First-principles data

In2Te3 in Cm by r²SCAN+rVV10 => me* at 9° from c 0.19 m₀, electron effective mass me* along the b direction 0.25 m₀, electron effective mass m* along a direction tilted 9° from the reciprocal axis a* 0.46 m₀; vs observed: In2Te3 (α, cubic, F-43m): electron mass 0.7 m_e
double perovskite ReSr2LiO6 in I4/m by r²SCAN => mn* parallel to the (001) plane 1.5 m₀, c-axis electron effective mass 0.85 m₀
Rb2ClF6 in I4/mmm by r²SCAN => c-axis electron effective mass 24 m₀
AlLuO3 in Imma by r²SCAN => electron effective mass me* along the b direction 0.59 m₀, electron effective mass along a 0.62 m₀, c-axis electron effective mass 1.1 m₀
Ga2Ba3O6 in I4/mmm by r²SCAN => mn* parallel to the (001) plane 0.32 m₀, c-axis electron effective mass 1.1 m₀
Bi2LaCs3S6 in C2/m by r²SCAN+rVV10 => me* (7° from [100]) 0.53 m₀, electron effective mass me* along the b direction 0.64 m₀, electron effective mass in a direction tilted 7 degrees from the perpendicular to the ab plane 3.8 m₀
MoMg3N4 in C2/m by r²SCAN => me* at 30° from c 1.6 m₀, electron effective mass me* along the b direction 1.6 m₀, electron effective mass m* along a direction tilted 30° from the reciprocal axis a* 2.4 m₀
CrGaTe3 in P2_1/m by r²SCAN+rVV10 => electron effective mass me* along the b direction 0.91 m₀, electron effective mass m* along a direction tilted 7° from the reciprocal axis a* 1.8 m₀, me* at 7° from c 6.4 m₀